According to r²SCAN+U, Cs2NpI5Br (space group I4mm, No. 107) has a ΔH_f of -1.56 eV atom⁻¹.
According to r²SCAN shifted to the HSE06 gap, Ag8SeF6 (space group R-3, No. 148) has a n(E ⊥ c) at 589 nm of 2.36 and a RI at 589 nm (along c) of 2.77.
At the r²SCAN+rVV10 level, AsP (space group P2/m, No. 10) shows a N_4s(E_F) of As in states/(eV·As atom) of 0.003, a N_4p(E_F) of As in states/(eV·As atom) of 0.032 and a N_3p(E_F) of P in states/(eV·P atom) of 0.025.
At the r²SCAN+rVV10 level, Co2SnTa4Se12 (space group C2/m, No. 12) shows a N_3d(E_F) of Co in states/(eV·Co atom) of 0.093, a N_5s(E_F) of Sn in states/(eV·Sn atom) of 0.070, a N_5p(E_F) of Sn in states/(eV·Sn atom) of 0.088, a N_5d(E_F) of Ta in states/(eV·Ta atom) of 0.17 and a N_4p(E_F) of Se in states/(eV·Se atom) of 0.059.
According to r2SCAN, PtAgAu14 (space group Amm2, No. 38) has a ΔH_f of -0.01 eV atom⁻¹.
At the r2SCAN level, TiNbNi2Si4 (space group P4mm, No. 99) shows a reflectivity for light of wavelength 450 nm of 49 %, a reflectivity for light of wavelength 550 nm of 52 %, a reflectivity for light of wavelength 633 nm of 49 % and a reflectivity for light of wavelength 650 nm of 49 %.
At the r²SCAN+U level, Ca2Gd2NiMnO8 (space group Cm, No. 8) shows a magnetic moment of 0.36 Bohr magnetons per atom.
At the r²SCAN+rVV10 level, C9H6O (space group P2_12_12_1, No. 19) shows a ∂E_g/∂p of -154 meV/GPa, a calculated V(dE_g/dV) of 1.69 eV, a calculated a_V (lowest direct gap) of 1.59 eV and an inverse volume compressibility of 11.0 GPa.